## Co4Pt4NiRh5 (Pm)
BEEF-vdW results
remark: doubtful: it includes the strain energy of another functional's geometry
mixing enthalpy with respect to R3m Co₂Pt₂Ni₃ and R3m Co₂Pt₂Rh₃: 1.92 meV atom⁻¹